ordered Hf0.5Zr0.5PtPd2 (P4/mmm) / PET-OMAD-S (machine-learned potential) / enthalpy of mixing ΔH_mix from the P4/mmm end members HfPtPd2 and ZrPtPd2 -0.436 meV per atom